Simulation summary

* amorphous SiO2 with 4.1 OH per nm², W(CO)6 adsorbed, 1.45 nm² cell: ωB97M-V//r²SCAN+rVV10 (remark: not checked against measurements; one patch of a glass that a learned potential made; the slab has a lower form) molecular ΔE_ads (negative for binding) -0.79 eV
* Si–Si bond cleavage by water in the presence of aqueous ethylenediamine in the Si model cluster Si(SiH3)F2-SiH3, microsolvated by 3 extra waters, 1 mol/L etchant, associative route: LC-ωPBE-D3(BJ)/SMD//B3LYP-D4 (remark: this method missed its lab check) G(reactant complex) − G(separated reactants) at 25 °C 24.0 kJ/mol, first transition-state free energy with respect to infinitely separated reactants (silicon–oxygen bond formation and hydrogen transfer, 25 °C) 28.2 kJ/mol, ΔG(INT1, adduct) at 25 °C relative to separated reactants -35.5 kJ/mol, second-intermediate free energy referenced to the free reactants (adduct, 25 °C) -14.7 kJ/mol, Gibbs energy of the third transition state relative to the separated reactants (Si-Si breaks, 25 °C) 13.7 kJ/mol, free energy of the third intermediate, with the bond cleaved and a new group attached to the centre, with respect to the isolated reactants at 25 °C -3.2 kJ/mol
* CH3CHO* on Cu(111): rev-vdW-DF2 change in zero-point energy upon adsorption 0.03 eV, sum of net atomic Bader charges over the adsorbate 0.00 e, work-function difference between the surface with and without the adsorbate, one adsorbate per 0.9 nm² -1.29 eV, upper end of the adsorbate's harmonic vibrational spectrum 3062 cm⁻¹
* Si₂Ge≡Ge• centre near the SiO2/relaxed Si0.5Ge0.5(001) interface, 1.4 Å into the Si0.5Ge0.5 from interface 1, total charge 0, reaction: Ge• + H2 → Ge-H + H: LC-ωPBE (remark: one path at one site in one model; the released atom ends up bonded, not free; an end point may not be fully relaxed; the same calculation in HSE06 missed its lab check) forward barrier height 1.26 eV, E_TS − E_FS 0.93 eV, energy of reaction (final minus initial state) 0.33 eV
* 2H-WS2 in #194, pair made of substitutional N on the S site and substitutional N on the S site, polytype 2H, measured unit-cell dimensions, charge q = 0: DFT-r2SCAN (remark: such values missed their lab check, which had only other elements) S 2p XPS binding energy shift from the pristine host (initial-state approximation, one atom 3.7 Å away from the defect center) -0.12 eV, S 2p ΔBE (initial state, defective minus perfect crystal, 2-atom average at 4.1 Å from the defect center) -0.09 eV, S 2p ΔBE (initial state, defective minus perfect crystal, 2-atom average at 4.2 Å from the defect center) -0.11 eV, S 2p XPS binding energy shift from the pristine host (initial-state approximation, one atom 4.7 Å away from the defect center) -0.08 eV, S 2p XPS binding energy shift from the pristine host (initial-state approximation, one atom 4.9 Å away from the defect center) -0.11 eV
* a shorted capacitor of tetragonal (P4mm) PbTiO3 (001) between SrO-ended SrRuO3(001) electrodes, 21 cation planes thick, ending in TiO2, cubic perovskite SrRuO3 strained to fit the film, abrupt single-domain model, at the interface that the polarization points away from: r²SCAN+rVV10 (remark: not checked against measurements) surface density of contacts between the film's Ti and the electrode's O 6.6 per nm², smallest interatomic separation between film-side Ti and electrode-side O 2.15 Å, interatomic distance averaged over Ti(film)···O(electrode) contacts 2.15 Å, surface density of contacts between the film's O and the electrode's Sr 26.6 per nm², smallest interatomic separation between film-side O and electrode-side Sr 2.60 Å, interatomic distance averaged over O(film)···Sr(electrode) contacts 2.60 Å
* Hf(OiPr)4 adsorbed on TiN(111), with a full layer of O in the places of the next N, coverage 0.68 per nm², intact: rev-vdW-DF2 (remark: not checked against measurements; an idealized termination; counts from the monomer, though the vapour can be largely dimers; at best metastable, as a reacted form is lower in r2SCAN+rVV10; a bond of the surface opens) ΔE_ads (negative means binding) -1.79 eV
* the reaction Ru(CH2CHCHCH2)(PhEt)* → Ru(CH2CHCHCH2)* + PhEt* on Ru(0001) precovered with 10.1 H per nm², 1.59 nm² cell, PhEt: ethylbenzene: harmonic transition-state theory on RPBE//rev-vdW-DF2 (remark: the barrier may be far too high, as the path may not begin at the reactant's lowest pose; the search may have missed a lower arrangement of the layer; may be too fast, as any rise to the separated fragments isn't counted) log10(k_f/s⁻¹) at 200 °C 6.9, log10(k_f/s⁻¹) at 300 °C 8.0, log10(k_f/s⁻¹) at 400 °C 8.8, log10 of the reactive sticking probability at 300 °C, assuming no blocking by the layer -10.6
* amorphous InGaZnO4 (cooled at 3 K/ps), Zn atom (bonded to 5 O; 3.76 Å from the defect) at an O vacancy holding one H (charge -1; as H on metal; the missing O was bonded to 2 Ga and 2 Zn; nearest metals Zn at 1.3 Å, Zn at 1.6 Å, Ga at 2.3 Å, In at 2.8 Å and Ga at 3.2 Å): DFT-r2SCAN (remark: not checked against measurements; a learned potential made the glass; it may ionize in a larger cell; metals trap two of the electrons, and in HSE06 such forms are almost never as stable as charge +1; without the cell's charged background, about 0.2 eV higher per unit of positive charge; with the core hole its sign may differ) initial-state ΔBE(Zn 1s) vs. the Zn mean in the defect-free film 0.14 eV, defect-induced initial-state shift in the Zn 1s binding energy of the same atom -0.04 eV
* o-HfO2 in #29, pair made of interstitial H and interstitial H, charge 0, C1 symmetry, atom: one of the defect's two H, with 1 H and 3 Hf as neighbours: DFT-r2SCAN on-site force constant along the stiffest axis (all other atoms fixed) 33.7 eV/Å², on-site force constant along the intermediate principal axis (all other atoms fixed) 3.16 eV/Å², self-force constant along the softest principal axis with the rest of the lattice frozen 1.29 eV/Å², ΔZPE (H − D, harmonic approximation) 72 meV
* formation of [Cu(NH3)6]²⁺ from [Cu(NH3)5]²⁺ and NH3 in water: r²SCAN-D4/SMD//B3LYP-D4 with 12 explicit outer waters (remark: the same calculation in ωB97M-V/SMD missed its lab check; the method's mean absolute error on like measurements is 1.9 log units) log stability constant (log₁₀ K) at 25 °C -3.0
* amorphous In-Ga-Zn oxide (In:Ga:Zn = 1:4:1), Ga atom (neighbours O at 1.85, 1.89 and 1.89 Å; nearest metal Ga at 2.96 Å; 1.71 Å from the defect) with the most spin in its sphere at an O vacancy (charge +1; the missing O was bonded to 1 In and 2 Ga; nearest metals Ga at 1.7 Å, In at 2.2 Å, Ga at 2.7 Å, In at 3.4 Å and Ga at 3.4 Å): HSE06 on r²SCAN geometries (remark: a learned potential made the glass; this form is never the stable one in HSE06) s contribution to the local spin moment in the PAW sphere 0.125 electrons, atomic p spin population (PAW sphere) 0.092 electrons, d-projected spin population within the atomic PAW sphere 0.012 electrons
* a-In–Ga–Zn–O with cation ratio In:Ga:Zn = 3:1:1, O atom (bonded to 3 In; 3.21 Å from the defect) at interstitial H (charge -1; as H on metal; nearest metals In at 1.7 Å, In at 2.1 Å, In at 3.1 Å, In at 3.5 Å and Ga at 4.0 Å): LAK on r²SCAN geometries (remark: such values missed their lab check; a learned potential made the glass; usually not the lowest form at this charge; includes a lasting rearrangement of the glass) C_Q (e²qQ/h) of ¹⁷O 4.78 MHz
* beta-Si3N4, substitutional Ge on the N site, N site surrounded by 3 Si atoms averaging 1.74 Å away, m_tot(q = 0) = 1 μB, m_tot(q = -1) = 0 μB, q = 0 not in its ground-state configuration: DFT-HSE06 (remark: one charge is never the lowest (negative U); it has rearranged away from the named sites; one vibration describes it poorly; such values missed their lab check) dimensionless Huang–Rhys coupling constant S for the defect relaxing in charge state 0 from its charge -1 geometry 59, effective vibrational energy ħΩ of the charge 0 state along the 0/-1 configuration coordinate 15 meV, dimensionless Huang–Rhys coupling constant S for the defect relaxing in charge state -1 from its charge 0 geometry 68, effective vibrational energy ħΩ of the charge -1 state along the 0/-1 configuration coordinate 18 meV, luminescence band width at 0 K for capture of an electron by the defect with charge 0 0.47 eV
* pristine p(2×2)-reconstructed Si(100) with buckled dimers, Si atom (in SiH3; bonded to 3 H, and to Si of the surface) of reacted SiH3(NEt2) (split into SiH3 (on Si) and C4H10N (on Si)), at a coverage of 0.85/nm²: r²SCAN+rVV10 (remark: other products may be lower) d(Si–H) 1.49 Å, silicon–silicon bond length to the surface 2.34 Å, vertical offset Δz from the highest non-H atom of the pre-adsorption surface 2.0 Å
* TiN(100) (bare) vs. a-Si3N4 (NH2: 4.3 nm⁻², NH: 4.3 nm⁻²), initial uptake of RuO4 after the inhibitor pyrrole (100 Pa; a layer with a one-molecule gap in each cell wherever it stays), partial pressure of the precursor: 10 Pa: transition-state theory on optB88-vdW//r²SCAN+rVV10 (no better than guessing on published processes) (remark: r2SCAN+rVV10 missed its lab check on sticking probabilities; first steps on ideal surfaces, not a film's selectivity; one patch of a glass that a learned potential made; the limits are for a further step that takes 1 s or no time; the slab has a lower form; this approach missed its lab check on selectivity; uptake on Si3N4 is rough; uptake on TiN(100) may be too high) lower bound on log10 of the TiN(100):Si3N4 uptake-rate ratio at 350 °C 6.7, upper limit of log10 of the uptake rate on TiN(100) over that on Si3N4 at 350 °C 8.4
* F at an interstitial site in amorphous In-Ga-Zn oxide (In:Ga:Zn = 1:3:2 at. ratio), q = -1, fluoride, d(F–Ga) = 2.01 Å, d(F–Zn) = 2.10 Å: DFT-r2SCAN (remark: a learned potential made the glass) harmonic frequency of the defect's highest localized mode with the host clamped 364 cm⁻¹, Bader charge on that F atom -0.81 e
* polar orthorhombic ZrO2 (space group 29) with cation-site Dy at 6.25% and compensating O vacancies on 1.56% of the O sublattice, cell and ions relaxed to zero stress, single Zr30Dy2O63 SQS cell: DFT-PBEsol (remark: not checked against measurements) ⟨ε_∞⟩ 5.43
* a-Al2O3 (7.2 OH/nm²), MoO2Cl2 adsorbed on a full inhibitor layer of ethanethiol (bound by EtSH + OH* → C2H5S* + H2O; 4.5 per nm²), 1.11 nm² periodic slab, gas held at 10 Pa: transition-state theory on r²SCAN+rVV10 (remark: not checked against measurements; one patch of a glass that a learned potential made; the slab has a lower form; with estimated vibrations) log10 θ_eq of the intact molecule at 400 °C, neglecting reactions -7.8
* C–C bond scission (C2* → 2 C*) on the Co–Si-terminated (110) surface of CoSi2: rev-vdW-DF2 (remark: not checked against measurements) energy change of the surface reaction, each species adsorbed on its own 0.64 eV
* dissociative electron attachment to gas-phase CH3CF=CH2 forming CH2CFCH2⁻ + H, parent molecule: 2-fluoropropene: CCSD(T)//ωB97X-D3(BJ) (remark: not checked against measurements) thermochemical reaction threshold ΔE(0 K) 2.95 eV
* one N2 molecule on free-standing monolayer h-BN with a ten-atom hole (two fused rings) whose 8 rim atoms each carry one H, the relaxed defect's two sides differ, and one is called the upper, in its physisorption well on the way out below: HSE06-D3(BJ) on r²SCAN+rVV10 geometries computed E_g at Γ (94-atom periodic sheet) 5.21 eV
* one additional H atom incorporated in an amorphous Ta36Si14N50 matrix, in one cell, at the highest saddle of the easiest endless path, with nearby atoms Si 1.55, Ta 1.79, N 2.06 Å away, without zero-point energy: DFT-r2SCAN (remark: not checked against measurements; a cell of the glass isn't fully settled; for H in metallic glasses such barriers are mostly above the measured ones; a learned potential made the glass) permeability activation energy E_Φ per atom referenced to H2(g) 1.10 eV, activation energy for diffusion Q_d 1.31 eV
* Ti in place of one W atom 5.1 Å below the Si-terminated tetragonal WSi2(112) surface: RPBE on rescaled rev-vdW-DF2 geometries (remark: the same calculation in rev-vdW-DF2 missed its lab check on pure metals) substitution energy of Ti for W relative to bulk Ti and bulk W -0.27 eV
* adsorbate-free m-ZrO2(-111), etch step *OH + *OH → *O + H2O(g) (H2O forming from OH and a neighbouring OH; once the site has reacted with 2 HBr), periodic surface cell, 1.33 nm² in area: r²SCAN+rVV10 (remark: the saddle covers only a later part of the step) Bader charge of the reacting H atom at the transition state 0.62 e
* an O vacancy with added F near the interface of amorphous SiO2 on amorphous InGaZnO4, 6.4 Å into the amorphous InGaZnO4 from interface 1: DFT-HSE06 (remark: one site in one model; a nearby site is lower; a lower state of another sort isn't counted; a lower structure may be missing; not checked against measurements) defect passivation energy, F2 molecule reference, mid-gap Fermi level of amorphous InGaZnO4 (negative = energy released) -3.34 eV, reaction energy of passivation by HF with release of 1/2 H2, Fermi level at midgap of amorphous InGaZnO4 (negative = exothermic) -0.44 eV
* HCN surface species on a NbSi2(10-12) slab with silicon termination: rev-vdW-DF2 (remark: this method missed its lab check) binding energy to the surface (negative if bound) -2.18 eV, formation energy referenced to gas-phase CH4, NH3 and H2 1.03 eV
* reaction cyclo[C(CHCH2)CCHCHCH]* → cyclo[C(CH)CCHCHCH]* + CH2* on Si-terminated IrSi(011) (axes b < a < c): harmonic transition-state theory on RPBE//rev-vdW-DF2 log10(k_f/s⁻¹) at 200 °C 1.3, log10(k_f/s⁻¹) at 300 °C 3.5, log10(k_f/s⁻¹) at 400 °C 5.1, log10 of the reverse reaction rate per site in s⁻¹ at unit coverages and 300 °C 4.3
* gas-phase dissociative ionization e⁻ + GaMe2(SH) → GaMe(SH)⁺ + CH3 + 2 e⁻: PBE0-D3(BJ)//ωB97X-D3(BJ) (remark: not checked against measurements) thermochemical reaction threshold ΔE(0 K) 9.71 eV
* AlLi in #227, interstitial C: LAK + defect scattering theory (remark: not checked against measurements) Δρ_0/c in the dilute limit 265 μΩ cm per at.%
* SiC in #216, stretched along [111], otherwise unconstrained: DFT-r2SCAN true stress in tension at 15% strain 48.3 GPa, true stress in tension at 17.5% strain 46.6 GPa
* a-In–Ga–Zn–O with cation ratio In:Ga:Zn = 2:1:2, Zn atom (bonded to 3 O and 1 H; to 4 O without the defect; 1.75 Å from the defect) at an O vacancy holding one H (charge -1; as H on metal; the missing O was bonded to 2 Ga and 1 Zn; nearest metals Zn at 1.7 Å, Ga at 1.8 Å, Ga at 2.6 Å, Zn at 2.9 Å and In at 3.2 Å): DFT-r2SCAN (remark: not checked against measurements; a learned potential made the glass; it may ionize in a larger cell; metals trap two of the electrons, and in HSE06 such forms are almost never as stable as charge +1; includes a lasting rearrangement of the glass; without the cell's charged background, about 0.2 eV higher per unit of positive charge; with the core hole its sign may differ) initial-state ΔBE(Zn 1s) vs. the Zn mean in the defect-free film 0.71 eV, defect-induced initial-state shift in the Zn 1s binding energy of the same atom 0.38 eV